3R-MoSSe (space group R3m) was studied in PBE+D3(BJ), where its c33 equals 59.21 GPa, its c44 equals 22.45 GPa and its polycrystalline Poisson's ratio ν (Hill average) equals 0.211.
InSc2AlO6 (space group R3) was studied in DFT (LDA), where its c33 equals 277.5 GPa, its c44 equals 85.95 GPa, its maximum phonon frequency at Γ (simulation cell) equals 662.6 1/cm, its polycrystalline Poisson's ratio ν (Hill average) equals 0.316, its speed of sound (longitudinal, polycrystalline) equals 7.936 km s⁻¹ and its polycrystalline shear wave velocity equals 4.113 km s⁻¹.